Formula  Space group  Case  Theory  Result  measured
cinnabar-type CdTe  P3121  zinc on the cadmium site, 1 in 12  HSE06 hybrid DFT  calculated largest spacing between adjacent energy levels near the Fermi level 0.902 eV; calculated energy of the lowest unoccupied state relative to the highest occupied state 0.902 eV  undoped CdTe (F-43m): band gap 1.5 eV (bulk)
tetragonal Ag2CuSbS4  I-42m  -  optB86b-vdW  density of electronic states g(E) within roughly 0.4 eV on either side of the Fermi level 0.217 states/eV per atom  -
trigonal Ba3In2WO9  P-3m1  neutral indium-on-barium antisite defect (site 2 of 2), 45-atom cell, from the pure elements  r2SCAN meta-GGA  ΔEf 5.1 eV  -
tetragonal Ca2Ir2In  P4/mbm  (100) facet, 13.7 Å film  DFT-LDA  density of electronic states g(E) within roughly 0.2 eV on either side of the Fermi level 0.482 states/eV per atom  -